Calculated properties

At the rev-vdW-DF2 level, rhombohedral V4Pt (space group R-3m) shows a computed band gap of 0.00 eV.